Simulation summary

HSE06+SOC gives electrons in Sr3ZnO4 (Cmmm) a 300 K Seebeck coefficient when doped to 1e+18 carriers per cubic centimeter of -353 uV/K, a 300 K Seebeck coefficient when doped to 1e+19 carriers per cubic centimeter of -168 uV/K and a 300 K Seebeck coefficient when doped to 1e+20 carriers per cubic centimeter of -48 uV/K.
HSE06+SOC gives holes in w-BN (P63mc) a 300 K Seebeck coefficient when doped to 1e+18 carriers per cubic centimeter of 541 uV/K, a 300 K Seebeck coefficient when doped to 1e+19 carriers per cubic centimeter of 344 uV/K, a 300 K Seebeck coefficient when doped to 1e+20 carriers per cubic centimeter of 161 uV/K and a 300 K Seebeck coefficient when doped to 1e+21 carriers per cubic centimeter of 43 uV/K.